RbNa2CuS2 in I4/mmm was studied in PBEsol (remark: doubtful), where its hole mass (harmonic mean over directions) equals 1.540 m_e.

MgCa2S3 in Immm was studied in PBEsol, where its hole mass (harmonic mean over directions) equals 0.490 m_e, its shear modulus (Hill average) equals 42.75 GPa, its Young's modulus (Hill average) equals 105.4 GPa, its Poisson's ratio (Hill average) equals 0.233 and its longitudinal speed of sound in a polycrystal equals 6.776 km/s.

Within r2SCAN+D3(BJ), LuGaAl2O6 in R3m is found to have a hole mass (harmonic mean over directions) of 1.313 m_e.

NaScCuAgCl6 in R3 was studied in r2SCAN (remark: doubtful), where its hole mass (harmonic mean over directions) equals 4.085 m_e.

LiLa2CuO2Te2 in P-4m2 was studied in r2SCAN, where its hole mass (harmonic mean over directions) equals 0.529 m_e.

MgCdGe2As4 in I-4 was studied in PBEsol (remark: doubtful: the gap is so narrow that the bands may be inverted), where its hole mass (harmonic mean over directions) equals 0.064 m_e.

Within r2SCAN+D3(BJ)-ATM, BaCaBiSbO6 in R3 (remark: doubtful) is found to have a hole mass (harmonic mean over directions) of 1.267 m_e.

SrPbSe2 in R-3m was studied in GLLB-SC, where its hole mass (harmonic mean over directions) equals 0.433 m_e.

Within PBEsol, ordered AlAs0.5Sb0.5 in R3m is found to have a hole mass (harmonic mean over directions) of 0.191 m_e, a shear modulus (Hill average) of 33.32 GPa, a Young's modulus (Hill average) of 84.54 GPa, an elastic constant C11 of 110.3 GPa and an elastic constant C12 of 37.87 GPa.

Li2Cd2PAs in R3m was studied in LDA, where its hole mass (harmonic mean over directions) equals 0.087 m_e.

Rb2TlCO3F in P21/m was studied in PBEsol (remark: doubtful), where its hole mass (harmonic mean over directions) equals 4.744 m_e.

Na2CuSbS4 in I-42m was studied in r2SCAN (remark: doubtful), where its hole mass (harmonic mean over directions) equals 0.963 m_e.